Relaxed structures from a DFT study of these cases:
- bulk wurtzite Al0.67Sc0.33N; ordered alloy with zigzag chains of the rarer cation, stress-free
- bulk fcc Ir; stress-free
- a shorted capacitor of wurtzite Al0.67Sc0.33N (0001) between Ir(111) electrodes; 8 cation planes thick, ordered alloy with zigzag chains of the rarer cation, fcc Ir strained to fit the film, abrupt single-domain model

They can include metastable forms, forms that only their symmetry keeps from distorting, and reference structures, such as a clean host or a free molecule. Many lattices were held, and may come from another functional. Learned potentials proposed many of the starting structures, and made any amorphous part.

A periodic stack of film and electrode (32 Al, 40 Ir, 48 N and 16 Sc atoms), relaxed in r2SCAN+rVV10 with its third lattice vector free:
136
Lattice="5.6364 0 0 0 9.8101 0 2.8263 -3.0372 31.0832" pbc="T T T"
Al 5.608 6.617 0.021
Al 2.782 8.171 0.035
N 2.912 1.931 1.813
N 5.788 3.157 1.785
N 5.696 6.737 1.895
N 2.891 8.08 1.905
N 5.456 0.043 2.02
N 2.666 4.99 1.974
Sc 1.929 0.096 2.275
Sc 4.753 4.933 2.329
Al 4.695 1.746 2.401
Al 1.882 3.329 2.454
Al 1.85 6.64 2.472
Al 4.665 8.185 2.487
N 4.612 1.867 4.285
N 1.795 3.216 4.324
N 1.791 6.742 4.346
N 4.612 8.103 4.356
N 2.023 0.084 4.477
N 4.837 4.969 4.494
Sc 5.576 0.082 4.818
Al 2.834 1.757 4.903
Al 5.65 3.298 4.921
Sc 2.762 4.98 4.877
Al 5.644 6.646 4.928
Al 2.821 8.212 4.912
N 2.913 1.859 6.785
N 5.729 3.192 6.798
N 5.718 6.747 6.809
N 2.896 8.107 6.797
N 5.492 0.072 6.991
N 2.679 4.978 7.03
Sc 1.947 0.079 7.313
Sc 4.774 4.97 7.344
Al 4.684 1.753 7.403
Al 1.868 3.287 7.411
Al 1.861 6.668 7.412
Al 4.678 8.199 7.396
N 4.604 1.858 9.282
N 1.786 3.184 9.288
N 1.785 6.768 9.29
N 4.603 8.095 9.278
N 2.028 0.073 9.471
N 4.848 4.974 9.496
Sc 5.571 0.07 9.779
Sc 2.746 4.977 9.781
Al 2.832 1.749 9.898
Al 5.65 3.287 9.9
Al 5.648 6.664 9.896
Al 2.831 8.205 9.893
N 2.907 1.848 11.78
N 5.724 3.188 11.779
N 5.722 6.764 11.777
N 2.906 8.106 11.777
N 5.49 0.072 11.924
N 2.668 4.977 11.932
Sc 1.926 0.071 12.29
Sc 4.752 4.976 12.268
Al 4.689 1.736 12.374
Al 1.87 3.302 12.37
Al 1.87 6.652 12.367
Al 4.688 8.216 12.372
N 1.805 6.745 14.247
N 4.625 1.827 14.257
N 1.805 3.213 14.25
N 4.625 8.131 14.254
N 4.83 4.979 14.435
N 1.998 0.073 14.463
Al 5.654 3.297 14.844
Sc 2.757 4.98 14.816
Al 5.654 6.661 14.843
Al 2.836 8.199 14.848
Sc 5.567 0.074 14.865
Al 2.834 1.757 14.851
N 2.925 1.867 16.716
N 5.741 3.192 16.714
N 5.743 6.769 16.709
N 2.932 8.09 16.712
N 2.664 4.983 17.026
N 5.479 0.078 17.12
Sc 1.993 0.067 17.315
Sc 4.791 4.98 17.319
Al 4.683 -1.653 17.416
Al 4.677 1.806 17.418
Al 1.868 3.277 17.391
Al 1.868 6.689 17.397
Ir 5.618 0.116 19.576
Ir 2.796 5.016 19.692
Ir 2.84 0.146 19.818
Ir 4.216 2.576 19.802
Ir 7.067 2.567 19.803
Ir 5.647 5.042 19.843
Ir 4.234 7.439 19.806
Ir 7.032 7.448 19.796
Ir 4.253 -0.703 21.892
Ir 7.01 -0.647 21.866
Ir 2.812 1.736 21.949
Ir 5.612 1.686 21.896
Ir 7.062 4.176 21.927
Ir 4.197 4.26 21.924
Ir 2.766 6.629 21.923
Ir 5.625 6.672 21.966
Ir 2.826 -1.502 24.03
Ir 5.616 3.357 24.049
Ir 5.633 -1.494 24.08
Ir 4.209 0.908 24.101
Ir 7.042 0.94 24.077
Ir 2.822 3.388 24.069
Ir 4.197 5.84 24.131
Ir 7.02 5.827 24.12
Ir 4.095 -2.152 26.245
Ir 7.133 -2.13 26.201
Ir 5.658 0.159 26.296
Ir 4.158 2.53 26.266
Ir 7.098 2.542 26.262
Ir 5.64 4.8 26.275
Ir 2.828 4.881 26.273
Ir 2.834 0.184 26.351
N 5.624 6.647 26.934
Ir 2.626 6.556 28.237
Ir 5.64 1.856 28.288
Ir 7.164 -0.82 28.523
Ir 4.248 4.137 28.466
Ir 7.089 4.213 28.466
Ir 2.641 1.774 28.565
Ir 5.089 6.97 28.78
Ir 4.4 -0.233 29.038
N 4.523 3.783 30.521
N 7.315 4.904 30.456
N 7.375 -1.203 30.557
N 7.737 1.901 30.734
N 4.854 -2.997 30.9
Sc 5.591 2.002 30.865
Sc 8.352 6.768 30.905
Al 5.603 -1.309 31.026
Al 2.822 0.215 30.993
